{"compound": "tetragonal Na2CdGeS4", "space_group": "I-4, tetragonal", "method": "HSE06", "remark": "doubtful", "directionally averaged hole effective mass (harmonic mean) [m_e]": 1.312}